1. SrMnCuAs2 (strontium manganese copper arsenide) (I-4m2, tetragonal): r²SCAN real part of the dielectric function at 633 nm 6.5, Im(ε) at 633 nm 6.0
2. Cu2TiS4 (copper titanium sulfide) (Imma, orthorhombic): r²SCAN real part of the dielectric function at 633 nm 0.30, Im(ε) at 633 nm 13
3. Pa2MoSi2 (protactinium molybdenum silicide) (P4/mbm, tetragonal): r²SCAN real part of the dielectric function at 633 nm -0.78, Im(ε) at 633 nm 26
4. Sr2MgGa3Ge4 (strontium magnesium gallium germanide) (P-4m2, tetragonal): r²SCAN real part of the dielectric function at 633 nm 9.8, Im(ε) at 633 nm 19
5. LaRu2IrB2 (Cmmm): r²SCAN real part of the dielectric function at 633 nm 3.6, Im(ε) at 633 nm 17
6. intermetallic CaMgPd2 (P4/mmm, tetragonal): r²SCAN real part of the dielectric function at 633 nm -10, Im(ε) at 633 nm 9.1
7. intermetallic Sc5Pd4Cu (P4/mmm, tetragonal): r²SCAN real part of the dielectric function at 633 nm -4.6, Im(ε) at 633 nm 5.3
8. Sr2Pd3In6 (P-62m): r²SCAN real part of the dielectric function at 633 nm -14, Im(ε) at 633 nm 15
9. Y2Ni2Zn (Immm): r²SCAN real part of the dielectric function at 633 nm -1.3, Im(ε) at 633 nm 19
10. YCo4Sn2Ge4 (yttrium cobalt tin germanide) (I-42m, tetragonal): r²SCAN real part of the dielectric function at 633 nm 18, Im(ε) at 633 nm 24
11. Ti8C3N4 (C2/m, monoclinic): r²SCAN real part of the dielectric function at 633 nm -2.5, Im(ε) at 633 nm 18
12. Mg2SbN (R-3m, rhombohedral): r²SCAN real part of the dielectric function at 633 nm -0.27, Im(ε) at 633 nm 10